DFT results

Cl on Zr's site in free-standing monolayer ZrNCl (β) by r2SCAN+rVV10 -> q at EF = E_VBM + Eg/2 -1 e
Se on S's site in free-standing monolayer 1T-SnS2 by HSE06 (remark: a charge is only barely stable) -> q at EF = E_VBM + Eg/2 0.00 e, upper end of the range of stable charges 2 e, most negative stable charge state 0.00 e
substitutional defect Cu_Se in an unsupported 2H-WSe2 sheet one monolayer thick by r2SCAN+rVV10 -> q at EF = E_VBM + Eg/2 0.00 e
a vacancy of Se in free-standing monolayer GaSe by r2SCAN+rVV10 -> q at EF = E_VBM + Eg/2 0.00 e
vacancy of Mo in free-standing monolayer MoSSe (Janus 2H) by r2SCAN+rVV10 -> q at EF = E_VBM + Eg/2 0.00 e
vacancy on the S site of free-standing puckered single-layer SnS by r2SCAN+rVV10 -> q at EF = E_VBM + Eg/2 0.00 e
an adatom of Ti on free-standing monolayer MoS2 (2H) under 4% biaxial tension by rev-vdW-DF2 -> q at EF = E_VBM + Eg/2 0.00 e
Nb on Hf's site in free-standing monolayer 1T-HfSe2 by r2SCAN+rVV10 -> q at EF = E_VBM + Eg/2 0.00 e